[r2SCAN+rVV10] P6/mmm MgB2(0001) on Pca21 ZrO2(100) (remark: this method failed a lab check: work of separation): ideal work of separation = 1.63 J/m2